DFT results

Crystal, Method, Remark, Result
lanthanum oxyorthosilicate (010) (P21/c)/palladium(111) (Fm-3m), r2SCAN+rVV10, this method missed its lab check, film's out-of-plane static permittivity 14.7
Co2FeAl(100) (Fm-3m)/copper zinc germanium selenide (001) (I-42m), r2SCAN+rVV10, -, minimum interfacial distance 2.37 angstrom; interface dipole barrier -0.57 eV